At the r2SCAN with HSE06 band edges level, Si at an interstitial site in hexagonal GeO2 (optimal growth conditions for doping, Si at -3.78 eV on a chemical-potential scale where the pure element is 0) (remark: a lower state may be missing; an unsure finite-size correction; the guest may have taken a host atom's site; not checked against measurements) shows a defect formation energy of the +4 charge state for E_F at the valence band edge of -6.49 eV and a defect formation energy of the +3 charge state for E_F at the valence band edge of -5.02 eV. According to r2SCAN with HSE06 band edges, Na at the La position in hexagonal La2O3 (P-3m1) (at the chemical-potential limit giving the lowest formation energy, Δμ(Na) = -1.8 eV, Δμ(La) = -7.53 eV (elemental references)) (remark: not checked against measurements) has a defect formation energy of the 0 charge state for E_F at the valence band edge of 2.29 eV, a defect formation energy of the -2 charge state for E_F at the valence band edge of 4.80 eV and an E_form (E_F at midgap) of -0.49 eV. According to r2SCAN with HSE06 band edges, Ru on Ti's site in rutile TiO2 (P42/mnm) (in the growth that favours it most, with chemical potentials relative to the elements of 0 eV for Ru and -6.37 eV for Ti) (remark: not checked against measurements) has a defect formation energy of the -2 charge state for E_F at the valence band edge of 4.97 eV and an E_form (E_F at midgap) of 0.29 eV. At the r2SCAN+rVV10 with HSE06 band edges level, W at an interstitial site in monoclinic As2Se3 (C2/m) (optimal growth conditions for doping, W at -1.43 eV on a chemical-potential scale where the pure element is 0) (remark: a lower state may be missing; not checked against measurements) shows a defect formation energy of the -1 charge state for E_F at the valence band edge of 4.11 eV, a defect formation energy of the -2 charge state for E_F at the valence band edge of 4.96 eV and an E_form (E_F at midgap) of 3.11 eV. At the r2SCAN with HSE06 band edges level, W at an interstitial site in monoclinic Al7InN8 (Cm) (ordered alloy, W chemical potential of -1.09 eV with respect to elemental tungsten) (remark: a lower state may be missing; not checked against measurements) shows a defect formation energy of the +2 charge state for E_F at the valence band edge of 4.86 eV, a defect formation energy of the +1 charge state for E_F at the valence band edge of 7.82 eV, a defect formation energy of the 0 charge state for E_F at the valence band edge of 11.98 eV and an E_form (E_F at midgap) of 9.39 eV. At the HSE06 level, Cr at the Mg position in normal spinel Al2MgO4 (atoms exchanged with reservoirs of the pure elements) (remark: a hybrid suits this metal reservoir poorly; not checked against measurements) shows a defect formation energy of the -1 charge state for E_F at the valence band edge of 9.08 eV. At the r2SCAN with HSE06 band edges + a polaron self-interaction correction level, Mg at an interstitial site in monoclinic HfO2 (optimal growth conditions for doping, Mg at -0.28 eV on a chemical-potential scale where the pure element is 0) (remark: a lower state may be missing; not checked against measurements) shows a defect formation energy of the +1 charge state for E_F at the valence band edge of -0.76 eV. At the r2SCAN with HSE06 band edges level, Hf at the Sn position in inverse spinel SnZn2O4 (P4_122) (at the chemical-potential limit giving the lowest formation energy, Δμ(Hf) = -5.8 eV, Δμ(Sn) = 0 eV (elemental references)) (remark: not checked against measurements) shows a defect formation energy of the 0 charge state for E_F at the valence band edge of 0.60 eV and an E_form (E_F at midgap) of 0.60 eV.